First-principles data

According to PBEsol, CoCu7 (Fm-3m) (remark: not the ground state) has a formation enthalpy of 0.09 eV/atom.
According to PBEsol, Ta5Pd2 (I4/mmm) has a formation enthalpy of -0.22 eV/atom.
At the r²SCAN level, Ti2ZnN (Cmcm) shows a formation enthalpy of -1.19 eV/atom.
According to PBEsol, rhombohedral Fe3Ni5 (R-3m) has a formation enthalpy of -0.01 eV/atom.
At the HSE06 level, tetragonal Ca2GeHfO6 (I4/m) shows a formation enthalpy of -2.95 eV/atom.
At the RPA@r²SCAN level, rhombohedral Cl2HK (R-3m) shows a formation enthalpy of -1.35 eV/atom.
At the PBEsol level, tetragonal Fe3GaIn2 (P4/mmm) shows a formation enthalpy of 0.15 eV/atom.
According to mBEEF, Pd2AuAgSn4 (P-3m1) has a formation enthalpy of -0.40 eV/atom.
According to TM, BaRhF6 (R-3m) (remark: doubtful: it includes the strain energy of another functional's geometry) has a formation enthalpy of -2.58 eV/atom.
According to TM, rhombohedral B2BaGa2O7 (R32) has a formation enthalpy of -2.32 eV/atom.
According to PBEsol, monoclinic Ge2Pd2SeTe (P2_1) has a formation enthalpy of -0.37 eV/atom.
At the PBEsol level, Nb3Ru (Pm-3n) shows a formation enthalpy of -0.21 eV/atom.
According to r²SCAN, hexagonal Hf4STe (P-6m2) (P-6m2-ordered, unlike-pair fraction 50%) has a formation enthalpy of -0.78 eV/atom.
At the BEEF-vdW level, orthorhombic AlCu3In2Y3 (Amm2) (Amm2-ordered, unlike-pair fraction 33%) (remark: doubtful: it includes the strain energy of another functional's geometry) shows a formation enthalpy of -0.42 eV/atom.
At the LDA level, monoclinic CdI3 (C2) (remark: doubtful: it relaxed to a cell whose proportions differ from the given one's by over 8%) shows a formation enthalpy of -0.86 eV/atom.
At the HSE06 level, ZrAgZn6 (P4/mmm) (remark: doubtful: it includes the strain energy of another functional's geometry) shows a formation enthalpy of -0.15 eV/atom.